compound  space group  case  theory  remark  result
Cd6S5Se  R3m  -  Stillinger-Weber (force field)  -  Hill-averaged shear modulus GH 39.60 GPa; Young's modulus (Voigt–Reuss–Hill average) 97.31 GPa; elastic constant C11 114.7 GPa; elastic constant C12 34.43 GPa; elastic constant C13 30.10 GPa; elastic constant C33 119.1 GPa
zirconium gallium carbide Zr2GaC  P63/mmc  -  optB88-vdW  -  electronic density of states near the Fermi level (within about 0.2 eV) 0.381 states/eV per atom
barium gold arsenide Ba2AuAs  R-3m  -  PBEsol+SOC  doubtful: it includes the strain energy of another functional's geometry  E_f -0.83 eV per atom
intermetallic PtAl3  P63/mmc  -  r²SCAN+rVV10  -  calculated E_gap 0.00 eV
intermetallic LuPdCuSn  F-43m  on the lattice of ScPdCuSn  PET-MAD-S 1.6 (machine-learned potential)  -  lowest optical-branch frequency at the BZ center (negative for an imaginary mode) 112.2 cm^-1
vacancy-ordered double perovskite cesium hexabromohafnate  -  -  PET-OMat-S (machine-learned potential)  -  volume 39.4 A^3/atom
lead diselenide  Pa-3  -1.2% biaxial strain in the (111) plane  PBEsol  -  calculated E_gap 0.24 eV
MgCu2GeTe4  I-42m  at 8 GPa  r²SCAN  -  lowest optical-branch frequency at the BZ center (negative for an imaginary mode) 24.16 cm^-1
intermetallic AlLa  Pm-3m  -  PET-OMAD-S (machine-learned potential)  -  volume 26.0 A^3/atom
InGaAlBP4  I-4  -  PBE0  -  calculated smallest valence-to-conduction band gap at the same k-point 2.450 eV
sodium lithium magnesium sulfide NaLiMgS2  P3m1  -  r²SCAN+D3(BJ)  -  E_f -1.60 eV per atom
AlB2PAs2  Imm2  -  AK13  -  electron effective mass 0.42 m0